Calculated properties

## the gas-phase dissociative electron attachment e⁻ + BF2(OH) → BF(OH)⁻ + F
ωB97M-V//ωB97X-D3(BJ) results
remark: not checked against measurements
thermodynamic threshold energy at 0 K: 6.43 eV

## I-loss channel forming PtI2⁻ in DEA to gaseous PtI3
PBE0-D3(BJ)//ωB97X-D3(BJ) results
remark: not checked against measurements; includes a large, rough spin-orbit shift
thermodynamic threshold energy at 0 K: -2.02 eV